Relaxed structures from a DFT study of octafluorocyclobutane adsorbed on fluorinated β-Ga2O3(010), with 2.9 terminal F and 8.7 bridging F per nm²

They can include metastable forms and reference structures, such as a clean host or a free molecule. Learned potentials proposed many of the starting structures, and made any amorphous part.

A slab (C4F40Ga48O56), relaxed in r2SCAN+rVV10 with the first 48 atoms held:
148
Lattice="11.595 0 0 -2.9132 11.8541 0 0 0 31" pbc="T T F"
F 0.421 1.846 5.002
F 6.207 1.847 5.006
F 2.45 10.017 5.001
F 8.243 10.016 5
F 1.438 5.93 5.186
F 7.235 5.929 5.186
F 4.337 5.929 5.371
F 10.134 5.93 5.371
Ga 0.072 5.023 6.224
Ga 5.868 5.022 6.224
Ga 2.802 6.839 6.224
Ga 8.6 6.838 6.224
F 1.545 0.019 6.572
F 7.342 0.02 6.572
Ga 1.179 1.976 6.566
Ga 6.975 1.976 6.567
O 1.456 3.825 6.609
F 4.438 3.794 6.647
O 7.253 3.825 6.608
F 10.237 3.793 6.646
O 1.418 8.035 6.608
O 7.216 8.034 6.609
F -1.565 8.067 6.646
F 4.232 8.066 6.645
Ga 1.692 9.885 6.566
Ga 7.489 9.884 6.566
F 1.327 11.842 6.574
F 7.125 11.844 6.573
O 0.003 5.939 7.832
O 2.871 5.923 7.832
O 5.801 5.938 7.832
O 8.669 5.922 7.832
O 2.711 2.022 7.922
O 8.508 2.022 7.923
Ga 2.882 4.02 7.894
Ga 8.68 4.019 7.893
Ga -0.009 7.841 7.893
Ga 5.79 7.84 7.894
O 0.161 9.838 7.921
O 5.959 9.839 7.92
Ga 4.268 1.071 8.055
Ga 10.066 1.071 8.054
O 0.104 1.823 8.086
O 5.9 1.823 8.087
O 2.77 10.037 8.085
O 8.567 10.038 8.085
Ga -1.396 10.79 8.053
Ga 4.402 10.79 8.053
Ga 5.765 4.85 9.322
Ga -0.034 4.854 9.327
Ga 2.907 7.013 9.321
Ga 8.704 7.01 9.323
O 4.159 3.97 9.372
O 9.957 3.973 9.375
O -1.285 7.888 9.375
O 4.512 7.892 9.373
O 1.539 3.849 9.472
O 7.338 3.849 9.47
O 1.334 8.013 9.472
O 7.133 8.013 9.47
O 4.263 0.062 9.591
O 10.065 0.062 9.589
Ga 1.341 1.858 9.563
Ga 7.141 1.858 9.559
Ga 1.532 10.004 9.562
Ga 7.331 10.004 9.562
O -1.391 11.8 9.588
O 4.408 11.799 9.587
Ga 2.987 4.078 10.886
Ga 8.787 4.077 10.896
O 0.067 5.871 10.872
O 5.862 5.874 10.863
O 2.808 5.991 10.863
O 8.603 5.99 10.866
Ga -0.116 7.784 10.894
Ga 5.683 7.785 10.891
O 2.792 2.085 10.989
O 8.592 2.083 10.981
O 0.081 9.776 10.986
O 5.881 9.776 10.983
Ga 4.366 1.082 11.134
Ga 10.164 1.082 11.132
O 0.174 1.964 11.084
O 5.972 1.958 11.076
O 2.701 9.902 11.081
O 8.502 9.9 11.081
Ga -1.489 10.782 11.133
Ga 4.309 10.778 11.129
O 4.228 4.11 12.355
O 10.014 4.123 12.378
Ga 0.054 4.861 12.41
Ga 5.861 4.859 12.394
Ga 2.811 7.003 12.395
Ga 8.609 6.995 12.403
O -1.354 7.746 12.371
O 4.443 7.754 12.367
O 1.616 3.913 12.537
O 7.415 3.907 12.521
O 1.256 7.955 12.533
O 7.055 7.953 12.533
O 1.465 0.016 12.626
O 7.262 0.011 12.619
Ga 1.453 1.918 12.566
Ga 7.254 1.912 12.554
Ga 1.425 9.95 12.563
Ga 7.225 9.947 12.56
O 7.217 11.848 12.624
O 1.409 11.851 12.629
F -0.1 2.138 13.812
F 5.684 2.127 13.782
O 8.684 2.109 13.839
F 2.985 9.72 13.809
F 8.782 9.723 13.81
O 5.796 9.752 13.844
O 2.877 2.12 13.866
Ga 3.156 3.965 13.873
Ga 8.924 3.96 13.9
F 2.783 5.919 13.875
F 8.56 5.918 13.888
F 0.1 5.955 13.884
F 5.877 5.951 13.867
Ga -0.277 7.905 13.888
Ga 5.524 7.905 13.883
O -0.001 9.753 13.851
Ga 4.263 0.915 14.239
Ga 10.063 0.913 14.229
Ga -1.383 10.951 14.232
Ga 4.415 10.951 14.227
F 0.001 0.004 15.088
F 5.804 0.001 15.082
F 2.899 0.005 15.273
F 8.7 -0.001 15.264
F 6.99 3.852 15.433
F 3.984 4.15 15.403
F 9.798 4.137 15.409
F -1.04 7.771 15.452
F 4.802 7.758 15.465
C 6.944 4.077 16.772
F 5.372 2.235 16.853
F 8.507 2.244 16.981
F 6.931 5.383 17.002
C 5.81 3.308 17.545
C 8.018 3.313 17.633
F 4.798 4.026 17.997
F 8.992 4.04 18.154
C 6.875 2.875 18.614
F 6.865 1.591 18.968
F 6.826 3.657 19.7

A slab (C4F40Ga48O56), relaxed in r2SCAN+rVV10 with the first 48 atoms held:
148
Lattice="11.595 0 0 -2.9132 11.8541 0 0 0 31" pbc="T T F"
F 0.421 1.846 5.002
F 6.207 1.847 5.006
F 2.45 10.017 5.001
F 8.243 10.016 5
F 1.438 5.93 5.186
F 7.235 5.929 5.186
F 4.337 5.929 5.371
F 10.134 5.93 5.371
Ga 0.072 5.023 6.224
Ga 5.868 5.022 6.224
Ga 2.802 6.839 6.224
Ga 8.6 6.838 6.224
F 1.545 0.019 6.572
F 7.342 0.02 6.572
Ga 1.179 1.976 6.566
Ga 6.975 1.976 6.567
O 1.456 3.825 6.609
F 4.438 3.794 6.647
O 7.253 3.825 6.608
F 10.237 3.793 6.646
O 1.418 8.035 6.608
O 7.216 8.034 6.609
F -1.565 8.067 6.646
F 4.232 8.066 6.645
Ga 1.692 9.885 6.566
Ga 7.489 9.884 6.566
F 1.327 11.842 6.574
F 7.125 11.844 6.573
O 0.003 5.939 7.832
O 2.871 5.923 7.832
O 5.801 5.938 7.832
O 8.669 5.922 7.832
O 2.711 2.022 7.922
O 8.508 2.022 7.923
Ga 2.882 4.02 7.894
Ga 8.68 4.019 7.893
Ga -0.009 7.841 7.893
Ga 5.79 7.84 7.894
O 0.161 9.838 7.921
O 5.959 9.839 7.92
Ga 4.268 1.071 8.055
Ga 10.066 1.071 8.054
O 0.104 1.823 8.086
O 5.9 1.823 8.087
O 2.77 10.037 8.085
O 8.567 10.038 8.085
Ga -1.396 10.79 8.053
Ga 4.402 10.79 8.053
Ga 5.765 4.849 9.322
Ga -0.034 4.854 9.326
Ga 2.907 7.013 9.32
Ga 8.704 7.009 9.324
O 4.159 3.97 9.371
O 9.956 3.972 9.376
O -1.285 7.888 9.375
O 4.512 7.892 9.373
O 1.538 3.849 9.471
O 7.337 3.848 9.47
O 1.333 8.013 9.471
O 7.133 8.013 9.47
O 4.263 0.062 9.591
O 10.065 0.062 9.589
Ga 1.34 1.858 9.563
Ga 7.141 1.857 9.559
Ga 1.531 10.004 9.562
Ga 7.331 10.003 9.562
O -1.392 11.8 9.588
O 4.408 11.799 9.586
Ga 2.986 4.078 10.885
Ga 8.787 4.076 10.897
O 0.065 5.87 10.872
O 5.861 5.873 10.863
O 2.807 5.99 10.861
O 8.603 5.989 10.866
Ga -0.117 7.784 10.894
Ga 5.683 7.785 10.891
O 2.791 2.085 10.99
O 8.592 2.083 10.981
O 0.08 9.777 10.985
O 5.881 9.775 10.981
Ga 4.365 1.082 11.135
Ga 10.163 1.082 11.132
O 0.173 1.964 11.084
O 5.971 1.958 11.075
O 2.7 9.901 11.08
O 8.502 9.9 11.08
Ga -1.49 10.782 11.133
Ga 4.308 10.776 11.127
O 4.226 4.11 12.355
O 10.01 4.123 12.383
Ga 0.051 4.861 12.411
Ga 5.858 4.859 12.395
Ga 2.809 7.005 12.392
Ga 8.607 6.994 12.402
O -1.356 7.745 12.371
O 4.441 7.753 12.364
O 1.613 3.912 12.537
O 7.412 3.906 12.523
O 1.253 7.954 12.531
O 7.054 7.951 12.531
O 1.464 0.016 12.627
O 7.262 0.009 12.618
Ga 1.452 1.917 12.567
Ga 7.252 1.909 12.553
Ga 1.423 9.95 12.562
Ga 7.224 9.946 12.559
O 7.217 11.847 12.623
O 1.407 11.851 12.63
F -0.104 2.139 13.814
F 5.68 2.122 13.777
O 8.681 2.106 13.838
F 2.983 9.715 13.804
O 5.795 9.75 13.842
F 8.781 9.722 13.809
O 2.875 2.121 13.869
Ga 3.151 3.966 13.871
Ga 8.917 3.958 13.903
F 2.777 5.921 13.872
F 8.557 5.918 13.888
F 0.094 5.953 13.886
F 5.876 5.952 13.867
Ga -0.279 7.905 13.888
Ga 5.521 7.904 13.882
O -0.002 9.752 13.85
Ga 4.262 0.914 14.241
Ga 10.06 0.911 14.229
Ga 4.415 10.947 14.225
Ga -1.384 10.95 14.232
F 0.002 0.003 15.088
F 2.893 11.847 15.078
F 2.899 0.003 15.274
F 5.789 11.848 15.26
F 6.915 3.829 15.444
F 9.75 4.132 15.434
F 3.974 4.165 15.402
F -1.04 7.772 15.453
F 4.794 7.76 15.462
F 5.258 2.146 16.77
C 6.832 4 16.785
F 8.422 2.188 16.948
F 6.797 5.296 17.067
C 5.691 3.191 17.511
C 7.899 3.217 17.636
F 4.674 3.885 17.987
F 8.849 3.937 18.208
C 6.745 2.714 18.573
F 6.745 1.412 18.854
F 6.667 3.433 19.699

A slab (C4F40Ga48O56), relaxed in r2SCAN+rVV10 with the first 48 atoms held:
148
Lattice="11.595 0 0 -2.9132 11.8541 0 0 0 31" pbc="T T F"
F 0.421 1.846 5.002
F 6.207 1.847 5.006
F 2.45 10.017 5.001
F 8.243 10.016 5
F 1.438 5.93 5.186
F 7.235 5.929 5.186
F 4.337 5.929 5.371
F 10.134 5.93 5.371
Ga 0.072 5.023 6.224
Ga 5.868 5.022 6.224
Ga 2.802 6.839 6.224
Ga 8.6 6.838 6.224
F 1.545 0.019 6.572
F 7.342 0.02 6.572
Ga 1.179 1.976 6.566
Ga 6.975 1.976 6.567
O 1.456 3.825 6.609
F 4.438 3.794 6.647
O 7.253 3.825 6.608
F 10.237 3.793 6.646
O 1.418 8.035 6.608
O 7.216 8.034 6.609
F -1.565 8.067 6.646
F 4.232 8.066 6.645
Ga 1.692 9.885 6.566
Ga 7.489 9.884 6.566
F 1.327 11.842 6.574
F 7.125 11.844 6.573
O 0.003 5.939 7.832
O 2.871 5.923 7.832
O 5.801 5.938 7.832
O 8.669 5.922 7.832
O 2.711 2.022 7.922
O 8.508 2.022 7.923
Ga 2.882 4.02 7.894
Ga 8.68 4.019 7.893
Ga -0.009 7.841 7.893
Ga 5.79 7.84 7.894
O 0.161 9.838 7.921
O 5.959 9.839 7.92
Ga 4.268 1.071 8.055
Ga 10.066 1.071 8.054
O 0.104 1.823 8.086
O 5.9 1.823 8.087
O 2.77 10.037 8.085
O 8.567 10.038 8.085
Ga -1.396 10.79 8.053
Ga 4.402 10.79 8.053
Ga -0.033 4.848 9.32
Ga 5.765 4.851 9.324
Ga 2.908 7.008 9.327
Ga 8.704 7.011 9.322
O 4.158 3.973 9.375
O 9.957 3.968 9.373
O -1.285 7.891 9.371
O 4.513 7.889 9.376
O 1.54 3.848 9.472
O 7.336 3.848 9.47
O 1.335 8.012 9.471
O 7.131 8.013 9.47
O 4.266 0.06 9.589
O 10.06 0.062 9.587
Ga 1.344 1.856 9.562
Ga 7.138 1.857 9.562
Ga 1.534 10.003 9.564
Ga 7.328 10.003 9.559
O -1.389 11.798 9.59
O 4.404 11.799 9.588
Ga 2.99 4.077 10.895
Ga 8.786 4.076 10.89
O 0.067 5.871 10.861
O 5.866 5.872 10.866
O 2.809 5.991 10.872
O 8.607 5.988 10.862
Ga -0.113 7.783 10.885
Ga 5.682 7.785 10.897
O 2.794 2.084 10.986
O 8.588 2.085 10.982
O 0.083 9.775 10.991
O 5.877 9.777 10.981
Ga 4.364 1.078 11.134
Ga 10.161 1.085 11.127
O 0.174 1.958 11.08
O 5.967 1.96 11.08
O 2.702 9.896 11.084
O 8.498 9.903 11.075
Ga -1.491 10.779 11.135
Ga 4.306 10.779 11.132
O 4.23 4.116 12.371
O 10.027 4.107 12.364
Ga 0.065 4.856 12.392
Ga 5.862 4.867 12.402
Ga 2.822 6.999 12.411
Ga 8.61 7.002 12.394
O 4.458 7.738 12.383
O -1.352 7.751 12.355
O 1.621 3.906 12.531
O 7.415 3.909 12.531
O 1.261 7.949 12.537
O 7.057 7.955 12.523
O 1.468 0.009 12.63
O 7.252 0.013 12.623
Ga 1.451 1.911 12.562
Ga 7.245 1.915 12.559
Ga 1.422 9.943 12.567
Ga 7.217 9.951 12.553
O 1.41 11.844 12.627
O 7.207 11.852 12.618
F -0.11 2.146 13.804
F 5.688 2.138 13.809
O 8.674 2.111 13.842
F 2.978 9.721 13.815
F 8.788 9.739 13.777
O 5.788 9.754 13.838
O 2.876 2.108 13.85
Ga 3.153 3.956 13.888
Ga 8.948 3.957 13.882
F 0.097 5.94 13.871
F 2.779 5.908 13.886
F 5.912 5.942 13.887
F 8.593 5.909 13.866
Ga -0.278 7.894 13.871
Ga 5.552 7.902 13.903
O -0.001 9.74 13.87
Ga 4.258 0.91 14.232
Ga 10.054 0.913 14.225
Ga -1.388 10.946 14.242
Ga 4.408 10.949 14.229
F 5.785 0.003 15.088
F 11.576 0.014 15.078
F 2.888 0.003 15.274
F 8.68 0.012 15.261
F -1.103 7.695 15.401
F 4.72 7.728 15.434
F 7.557 8.031 15.443
F 3.914 4.089 15.453
F 9.674 4.102 15.462
C 7.644 7.861 16.784
F -2.382 9.72 16.765
F 6.05 9.669 16.949
F 7.684 6.565 17.067
C 8.784 8.674 17.507
C 6.577 8.641 17.637
F -1.791 7.984 17.982
F 5.629 7.918 18.21
C 7.73 9.148 18.571
F 7.727 10.45 18.852
F 7.813 8.43 19.697
